Relaxed structures from a DFT study of interstitial F in a stack of monoclinic HfO2(001) between TiN(111) electrodes

They can include metastable forms and reference structures, such as a clean host or a free molecule. Learned potentials proposed many of the starting structures, and made any amorphous part.

A periodic cell (FHf72N60O144Ti80, net moment 0.6 μB), relaxed in r2SCAN:
357
Lattice="15.3412 0 0 0 10.3626 0 -0.6477 1.15 25.4566" pbc="T T T"
Ti 14.104 2.748 0.003
Ti 4.858 7.941 0.017
Ti 6.437 0.144 0.077
Ti 9.406 0.066 0.134
Ti 0.281 0.19 0.079
Ti 1.738 2.696 0.11
Ti 4.868 2.683 0.057
Ti 7.95 2.76 0.087
Ti 9.411 5.311 0.105
Ti 0.241 5.376 0.103
Ti 1.739 7.911 0.11
Ti 7.894 7.921 0.062
N 1.849 0.973 1.137
N 4.85 0.981 1.15
N 11.026 0.989 1.127
N 14.077 1.02 1.133
N 3.335 3.574 1.137
N 6.394 3.606 1.133
N 12.548 3.621 1.117
N 1.831 6.155 1.113
N 4.846 6.169 1.123
N 11.021 6.177 1.099
N 14.038 6.211 1.136
N 0.23 8.779 1.147
N 12.528 8.799 1.104
N 7.926 1.007 1.217
N 0.257 3.59 1.158
N 9.486 3.571 1.164
N 7.924 6.184 1.17
N 3.321 8.749 1.154
N 9.468 8.722 1.174
N 6.403 8.75 1.17
Ti 3.333 1.815 2.329
Ti 12.554 1.846 2.279
Ti 4.858 4.44 2.295
Ti 11.031 4.449 2.296
Ti 1.817 4.459 2.34
Ti 14.049 4.45 2.308
Ti 3.324 7.003 2.308
Ti 12.54 7.023 2.271
Ti 9.462 7.057 2.344
Ti 1.813 9.628 2.338
Ti 4.861 9.621 2.333
Ti 11.019 9.628 2.34
Ti 14.052 9.628 2.307
Ti 0.273 1.851 2.389
Ti 6.417 1.868 2.374
Ti 9.448 1.877 2.363
Ti 7.913 4.461 2.358
Ti 0.252 7.05 2.362
Ti 6.403 7.018 2.355
Ti 7.928 9.614 2.383
N 1.799 2.701 3.594
N 4.856 2.715 3.577
N 7.929 2.728 3.6
N 11.011 2.721 3.56
N 14.064 2.72 3.561
N 0.254 5.3 3.583
N 3.326 5.305 3.578
N 6.393 5.309 3.584
N 9.467 5.313 3.586
N 12.531 5.324 3.551
N 1.797 7.876 3.59
N 4.862 7.888 3.576
N 7.936 7.889 3.609
N 11.006 7.908 3.577
N 14.052 7.9 3.566
N 0.261 10.464 3.583
N 3.326 10.473 3.581
N 6.392 10.486 3.592
N 9.477 10.486 3.599
N 12.535 10.491 3.558
Ti 1.788 0.974 4.838
Ti 4.843 0.971 4.823
Ti 7.933 1.006 4.83
Ti 11.02 1 4.818
Ti 14.065 0.988 4.793
Ti 0.259 3.58 4.815
Ti 3.314 3.558 4.799
Ti 6.393 3.575 4.812
Ti 9.439 3.582 4.828
Ti 12.536 3.563 4.802
Ti 4.849 6.148 4.804
Ti 7.934 6.188 4.844
Ti 10.976 6.199 4.799
Ti 14.08 6.173 4.806
Ti 3.311 8.731 4.822
Ti 0.265 8.752 4.803
Ti 6.406 8.756 4.831
Ti 12.529 8.751 4.824
Ti 1.769 6.15 4.852
Ti 9.459 8.777 4.865
N 10.988 4.45 5.901
N 0.282 1.791 6.012
N 3.337 1.825 6.014
N 6.388 1.834 6.006
N 9.461 1.848 5.994
N 12.492 1.892 6.034
N 1.801 4.401 6.026
N 14.035 4.445 6.042
N 4.849 4.466 5.988
N 0.248 6.987 6.013
N 3.331 7.007 6.025
N 6.388 7.016 6.015
N 9.477 7.028 6.022
N 12.498 7.058 6.035
N 1.805 9.567 6.029
N 4.839 9.642 5.993
N 11.008 9.639 6.029
N 14.092 9.583 6.015
N 7.935 4.45 6.053
N 7.914 9.62 6.054
Ti 14.115 2.614 7.026
Ti 1.83 2.67 7.132
Ti 4.896 2.756 7.062
Ti 6.413 5.276 7.117
Ti 12.481 5.343 7.052
Ti 14.105 7.824 7.144
Ti 4.897 7.931 7.067
Ti 6.388 10.452 7.117
Ti 9.45 10.513 7.117
Ti 12.618 10.513 7.059
Ti 7.902 2.689 7.175
Ti 10.909 2.779 7.159
Ti 0.27 5.211 7.151
Ti 3.35 5.28 7.17
Ti 9.55 5.306 7.181
Ti 1.758 7.81 7.175
Ti 7.923 7.848 7.202
Ti 10.992 7.981 7.242
Ti 0.267 10.363 7.159
Ti 3.34 10.456 7.179
O 14.116 0.941 8.382
O 3.345 3.427 8.389
O 11.18 4.49 8.39
O 3.335 8.614 8.385
O 6.249 3.523 8.459
O 6.237 8.7 8.468
O 7.934 0.894 8.567
O 0.452 3.491 8.567
O 7.941 6.055 8.565
O 13.651 6.064 8.62
O 0.429 8.761 8.556
F 13.176 3.178 8.79
O 11.176 8.094 9.253
Hf 4.214 1.778 9.634
Hf 4.215 6.967 9.635
Hf 9.452 1.864 9.653
Hf 9.479 7.129 9.697
Hf 2.145 4.544 9.801
Hf 14.972 7.252 9.825
Hf 2.134 9.713 9.802
Hf 12.226 9.681 9.847
Hf 14.913 2.107 9.882
Hf 7.263 4.532 9.922
Hf 7.254 9.692 9.94
Hf 12.382 4.74 10.05
O 5.587 0.507 10.322
O 5.593 5.699 10.328
O 10.65 10.817 10.421
O 0.569 0.484 10.463
O 0.535 5.587 10.465
O 10.744 5.794 10.546
O 13.76 8.625 10.816
O 8.749 3.365 10.881
O 3.544 3.338 10.97
O 13.81 3.476 11.045
O 3.534 8.524 10.969
O 8.725 8.556 10.962
O 3.15 0.735 11.187
O 8.271 0.782 11.238
O 13.481 0.892 11.173
O 3.147 5.923 11.19
O 8.303 5.961 11.246
O 13.515 6.054 11.306
O 1.003 3.24 11.419
O 0.975 8.434 11.392
O 6.314 3.575 11.602
O 11.399 3.578 11.57
O 6.297 8.739 11.604
O 11.441 8.838 11.839
Hf 4.717 4.804 12.131
Hf 4.718 9.985 12.131
Hf 14.916 9.992 12.112
Hf 14.992 4.798 12.22
Hf 9.841 4.852 12.198
Hf 9.836 10.032 12.226
Hf 2.434 2.229 12.542
Hf 2.439 7.437 12.542
Hf 7.555 2.256 12.564
Hf 12.686 2.283 12.563
Hf 7.559 7.436 12.59
Hf 12.657 7.463 12.606
O 5.957 1.023 12.947
O 0.876 0.919 13.008
O 11.056 1.106 12.957
O 0.926 6.13 13.029
O 5.965 6.197 12.956
O 11.111 6.178 13.055
O 4.025 3.338 13.524
O 9.134 3.342 13.53
O 4.032 8.522 13.525
O 14.255 8.508 13.506
O 14.267 3.309 13.573
O 9.142 8.517 13.577
O 3.583 0.7 13.784
O 8.697 0.704 13.826
O 13.799 0.681 13.799
O 3.589 5.886 13.788
O 8.701 5.885 13.827
O 13.863 5.847 13.866
O 1.606 3.067 14.275
O 1.613 8.263 14.276
O 6.755 3.018 14.351
O 11.891 3.025 14.393
O 6.753 8.203 14.36
O 11.932 8.125 14.485
Hf 0.014 1.775 14.771
Hf 5.13 1.792 14.767
Hf 10.255 1.807 14.792
Hf 0.033 6.975 14.795
Hf 5.128 6.974 14.774
Hf 10.256 6.96 14.831
Hf 2.9 4.399 15.179
Hf 8.014 4.394 15.202
Hf 13.151 4.395 15.242
Hf 2.901 9.585 15.184
Hf 8.024 9.575 15.216
Hf 13.145 9.579 15.222
O 11.465 10.717 15.538
O 11.477 5.536 15.598
O 1.285 5.612 15.6
O 6.377 5.587 15.576
O 1.281 10.784 15.592
O 6.376 10.759 15.568
O 4.46 3.281 16.135
O 4.459 8.46 16.143
O 9.584 3.29 16.163
O 14.709 3.271 16.174
O 9.594 8.463 16.195
O 14.71 8.463 16.163
O 4.013 0.742 16.409
O 9.121 0.749 16.413
O 14.246 0.747 16.429
O 4.014 5.921 16.426
O 9.117 5.928 16.438
O 14.253 5.938 16.466
O 2.108 3.634 16.987
O 7.206 3.618 16.994
O 2.108 8.81 17
O 7.219 8.801 17.017
O 12.386 3.691 17.108
O 12.398 8.898 17.113
Hf 0.472 4.83 17.424
Hf 5.57 4.811 17.403
Hf 10.688 4.823 17.425
Hf 0.468 10.005 17.417
Hf 5.565 9.987 17.396
Hf 10.679 9.995 17.405
Hf 3.332 2.226 17.809
Hf 8.454 2.226 17.816
Hf 13.6 2.225 17.847
Hf 3.333 7.402 17.827
Hf 8.464 7.409 17.849
Hf 13.585 7.416 17.866
O 11.882 1.115 18.12
O 11.876 6.315 18.148
O 6.828 0.997 18.218
O 1.686 1.059 18.18
O 1.698 6.227 18.208
O 6.829 6.186 18.231
O -0.188 3.348 18.788
O 4.896 3.331 18.761
O 10.012 3.317 18.777
O -0.19 8.527 18.81
O 4.898 8.51 18.768
O 10.02 8.517 18.81
O 9.556 5.854 19.044
O 9.534 11.024 19.004
O 4.451 11.051 19.025
O 4.457 5.873 19.065
O 14.688 5.873 19.075
O 14.683 11.04 19.063
O 2.545 2.961 19.635
O 7.628 2.987 19.603
O 12.87 2.844 19.75
O 2.542 8.133 19.658
O 7.645 8.154 19.655
O 12.852 8.048 19.784
Hf 11.154 1.727 19.995
Hf 6.022 1.764 20.02
Hf 6.038 6.934 20.049
Hf 11.141 6.931 20.043
Hf 0.895 1.791 20.063
Hf 0.887 6.973 20.084
Hf 3.734 4.388 20.433
Hf 8.909 4.356 20.443
Hf 3.74 9.575 20.416
Hf 14.03 4.384 20.458
Hf 8.883 9.592 20.45
Hf 14.035 9.568 20.49
O 12.329 5.475 20.695
O 12.337 10.636 20.725
O 2.114 5.569 20.823
O 2.12 10.743 20.787
O 7.293 5.588 20.954
O 7.252 10.769 20.966
O 10.555 3.295 21.32
O 0.213 3.232 21.425
O 5.298 3.228 21.37
O 5.319 8.42 21.373
O 10.46 8.462 21.41
O 0.198 8.402 21.486
O 9.956 11.066 21.547
O 4.878 11.058 21.634
O 4.92 5.835 21.715
O -0.258 5.861 21.722
O 9.956 5.88 21.658
O -0.256 11.047 21.698
O 8.107 3.463 22.165
O 2.938 3.657 22.234
O 8.001 8.711 22.29
O 2.992 8.874 22.263
O 13.268 3.831 22.372
O 13.279 9.061 22.502
Hf 6.436 4.585 22.62
Hf 1.279 4.749 22.726
Hf 11.53 4.774 22.688
Hf 1.321 9.944 22.746
Hf 6.319 9.855 22.658
Hf 11.457 9.925 22.704
Hf 14.037 2.03 22.863
Hf 4.032 2.138 22.943
Hf 9.69 2.294 22.945
Hf 4.104 7.321 22.93
Hf 14.083 7.255 22.922
Hf 9.4 7.452 22.941
O 12.098 1.474 23.114
O 12.174 6.616 23.177
O 2.263 1.254 23.335
O 2.479 6.272 23.324
O 5.666 3.108 24.064
O 5.724 8.292 24.086
O -0.13 3.046 24.197
O 7.35 5.614 24.154
O 4.53 10.779 24.225
O 7.254 10.769 24.239
O 10.118 10.914 24.234
O 8.713 2.939 24.538
Ti 11.927 1.283 25.253
Ti 2.652 6.393 25.334
Ti 11.923 6.48 25.271
Ti 2.682 1.178 25.355
Ti 10.382 3.878 25.42
Ti 10.342 9.084 25.406
Ti 13.43 9.11 25.409
Ti 5.773 6.5 25.452
